Computed values

compound; system; method; remark; energy required to fully detach neutral SiCl without re-optimisation of either fragment [eV]
Si(100)-(2×1) surface with one OH and one H per dimer (all OH on one side of the dimer row) after substitution of Cl for OH at 3.4 sites/nm²; recoil ejection of SiCl from the surface, SiCl with 3 Si-Si bonds to the surface given a translational kick straight out along the normal, its Si starting 1.95 Å under the highest atom, in a 1.18 nm² cell at 0 K; HSE06 on r²SCAN geometries; the same calculation in r2SCAN missed its lab check on differences between elements' cohesive energies; 6.34